Calculations on GaInAs2 [P-42c] with r2SCAN yield a formation energy of -0.41 eV per atom. Calculations on Li6O2Te [P-31m] with HSE06 yield a formation energy of -1.64 eV per atom. Calculations on Pd2Na [P6_3/mmc] with r2SCAN yield a formation energy of -0.14 eV per atom. With r2SCAN, we obtain for Cu2La2SrO7 [I4/mmm] a formation energy of -2.39 eV per atom. With r2SCAN+U, we obtain for Ti5PtO12 [Pnc2] a formation energy of -2.86 eV per atom. In the lab, BiAsO4 (phase not stated) shows a formation enthalpy of -795.21 kJ/mol, or -1.3736 eV/atom (298.15 K). Calculations on BiAsO4 [P2_1/c] with r2SCAN yield a formation energy of -1.42 eV per atom. With r2SCAN, we obtain for Pt2GaSi [Pmn21] a formation energy of -0.74 eV per atom. Calculations on KNa7Ba4Mg4P8O32 [P1] with r2SCAN yield a formation energy of -2.79 eV per atom. Calculations on FeMnYO4 [P2_1/c] with r2SCAN yield a formation energy of -2.56 eV per atom. Calculations on TiV2O7 [Pa-3] with r2SCAN yield a formation energy of -2.75 eV per atom. Calculations on Ni2Bi2La3O4 [I4/mmm] with r2SCAN+rVV10 yield a formation energy of -2.27 eV per atom. With r2SCAN, we obtain for PtPdSi2 [Pmc2_1] a formation energy of -0.60 eV per atom. With r2SCAN, we obtain for MoLaSbO6 [P2_1/c] a formation energy of -2.44 eV per atom. Calculations on Li3TaO4 [I-43m] with r2SCAN yield a formation energy of -2.71 eV per atom. Calculations on NaCu2SbS4 [I-4] with HSE06+D3 yield a formation energy of -0.44 eV per atom. As measured, Ga2O3 (monoclinic, C2/m) has a formation enthalpy of -1089.1 kJ/mol (298 K). With r2SCAN, we obtain for corundum-type Ga2O3 a formation energy of -2.07 eV per atom.